DFT results

DFT (PBEsol) run on GaAl4AsSb4 (R3m), -3% biaxial strain in the (0001) plane finished: out-of-plane strain normal to (0001) = 1.740 %
r2SCAN meta-GGA run on BaCdOSe (P63mc, #186), -0.75% (0001) biaxial strain finished: out-of-plane strain normal to (0001) = 0.839 %